PET-MAD-S 1.6 (machine-learned potential) run on AgCuIn4 (I422) finished: elastic tensor component C44 = 8.02 GPa, Poisson's ratio (Voigt–Reuss–Hill average) = 0.392, polycrystalline P-wave velocity = 3.082 km s⁻¹, vt (polycrystal) = 1.300 km s⁻¹, Debye temperature from elastic wave velocities = 158.7 K
GGA-PBE run on trigonal lanthanum lutetium oxide (LaLuO3) (P3m1), -0.8% isotropic strain within the (0001) plane finished: mean atomic volume = 14.6 Å³ per atom
r²SCAN run on monoclinic iridium nickel silicide (IrNi3Si4) (Pm) (remark: doubtful: it includes the strain energy of another functional's geometry) finished: formation enthalpy = -0.54 eV per atom
MACE-MPA-0 (machine-learned potential) run on tetragonal Fe6CoPt intermetallic (P4/mmm), uniaxial strain ε = -1% along [110] finished: mean atomic volume = 12.4 Å³ per atom
SevenNet-0+D3(BJ) (machine-learned potential) run on orthorhombic Sc2ZnS2Se2 (Cmm2), lattice parameters set to ZnAl2S2Se2 values finished: softest optical mode frequency at q = 0 (negative if unstable) = 46.96 cm-1
GGA-PBE run on rhombohedral mercury bismuth bromide (Hg2BiBr) (R-3m) finished: lattice parameter a = 4.436 angstrom, unit-cell parameter c = 22.04 angstrom, density = 9.155 g/cm^3, nearest-neighbor distance averaged over all atoms = 3.107 angstrom, smallest first-neighbour distance of mercury = 3.061 angstrom, distance from mercury to the furthest atom in its first coordination sphere = 3.247 angstrom
PET-OMat-S (machine-learned potential) run on rhombohedral HfFe3 intermetallic (R-3m) finished: elastic tensor component C11 = 69.34 GPa, elastic tensor component C12 = 56.27 GPa, elastic tensor component C13 = 73.32 GPa, elastic tensor component C33 = 150.9 GPa, elastic tensor component C44 = -16.35 GPa
GGA-PBE run on tetragonal Ti2PtAu intermetallic (P4/mmm) finished: mean atomic volume = 16.3 Å³ per atom
GGA-PBEsol run on monoclinic Ga7N2P3As2 (Cm) finished: formation enthalpy = -0.28 eV per atom
GGA-PBE run on CaNi5 (P6/mmm) finished: formation enthalpy = -0.11 eV per atom
LDA run on Y3TiO6 (P-62m) finished: D(E) averaged from about 0.2 eV below to about 0.2 eV above EF = 0.474 states/eV per atom, spin polarization near the Fermi level = 66.28 %, maximum atom-resolved spin moment = 0.641 Bohr magnetons
WC run on zinc-blende SiGe (remark: doubtful: it includes the strain energy of another functional's geometry) finished: E − E(P-6m2) = -12.00 meV/atom
HSE run on orthorhombic Au4Li12SO11 (Amm2) finished: calculated electronic band gap = 2.88 eV
SevenNet-l3i5 (machine-learned potential) run on hexagonal cobalt arsenide (CoAs) (P63/mmc) finished: formation enthalpy = -0.30 eV per atom [measured: CoAs (Pnma): formation enthalpy -40.6 kJ/mol (298.15 K)]
PET-MAD-S 1.6 (machine-learned potential) run on tetragonal strontium nickel arsenide (SrNi2As2) (I4/mmm), +2% isotropic strain within the (001) plane finished: softest optical mode frequency at q = 0 (negative if unstable) = -62.92 cm-1
GGA-PBE run on trigonal sodium barium gallium fluoride (NaBaGaF6) (P312) finished: calculated direct gap Eg,dir = 6.019 eV